DFT results

tetragonal Cd5SSe4 (I-4m2, no. 119); GGA-PBEsol; calculated VBM–CBM gap 0.55 eV
MgScPt (Cmcm), -4.5% biaxial strain in the (001) plane, other dimensions held; PET-OMat-S (machine-learned potential); lowest zone-center optical phonon frequency (negative if imaginary) 70.04 cm⁻¹
rhombohedral SrPdNiZn (R3m, no. 160); LDA; near-Fermi-level density of states (DOS, window half-width ≈ 0.2 eV) 0.641 states/eV per atom; ⟨vF⟩ 4.300 10⁵ m/s
monoclinic CO2 (Cc, no. 9); r²SCAN; ρ_calc 3.108 g/cm3; mean nearest-neighbour distance 1.382 angstrom; unit cell dimension a 4.044 angstrom; unit-cell parameter b 6.935 angstrom; unit cell dimension c 6.710 angstrom; angle β between the conventional lattice vectors a and c 91.54 deg [experimental value: CO2 (solid, Pa-3): density = 1.565 g/cm³ (193 K)]
orthorhombic MgZn3O4 (Cmmm, no. 65), uniaxial [100] strain of -2.4%; GGA-PBEsol; ΔE vs. the undeformed cell 4.185 meV/atom; stress along the uniaxial loading direction (positive for tension) -5.420 GPa
WZrSiGe (Pmm2); GGA-PBEsol; V/N 16.6 Å3/atom
hexagonal TaZnNi (P63/mmc, no. 194); HSE; near-Fermi-level density of states (DOS, window half-width ≈ 0.2 eV) 0.400 states/eV per atom
B19 VPt (Pmma); GGA-PBEsol; near-Fermi-level density of states (DOS, window half-width ≈ 0.2 eV) 0.944 states/eV per atom; ⟨vF⟩ 3.319 10⁵ m/s